Simulation summary

At the B2GP-PLYP-D3(BJ)//ωB97X-D3(BJ) level, the gas-phase ion-pair formation e⁻ + B(vinyl)Cl2 → BCl2⁺ + C2H3⁻ + e⁻ (remark: not checked against measurements) shows a thermochemical threshold energy at 0 K of 11.67 eV.
At the DFT-LDA level, polar orthorhombic (Pca21) HfO₂ with Ba on 3.12% of the cation sites and compensating vacancies on 1.56% of the O sites (in-plane cell vectors of the polar phase's (111) plane scaled by +2% biaxial strain, own orientation of lowest energy, one special quasi-random Hf₃₁BaO₆₃ cell) (remark: not checked against measurements) shows an energy relative to the polar Pca21 film of 0.0 meV per formula unit.
At the rev-vdW-DF2 level, the band of the antisymmetric deformation of CH3 bonded to Si (6 modes per cell) at the reacting site after the step Si-H* + SiMe3(NMe2) → Si-SiMe3* + HNMe2 on 4H-SiC(0001) with each surface Si atom singly terminated by hydrogen (1.0 nm² per periodic cell) (remark: not checked against measurements; the product may have lower forms) shows an infrared intensity (per cell, field normal to the surface) of 4.0 km/mol.
At the harmonic transition-state theory on r²SCAN+rVV10//rev-vdW-DF2 level, loss of one I atom from adsorbed AlHI to the surface, forming AlH* and I*, on Al-terminated Al₃Ta(110) (remark: the same calculation in rev-vdW-DF2 missed its lab check on barriers) shows a log10 of the forward rate constant in s⁻¹ (200 °C) of 7.1, a log10 of the forward rate constant in s⁻¹ (300 °C) of 8.1, a log10 of the forward rate constant in s⁻¹ (400 °C) of 8.7 and a log10 of the backward rate constant in s⁻¹ (300 °C, per site at unit coverages) of 12.1.